Simulation summary

## Au2In3NiTl3 (No. 189)
PBEsol results
volume: 21.6 Å³/atom

## K3PtO4 (I4/mmm)
r2SCAN results
volume: 17.6 Å³/atom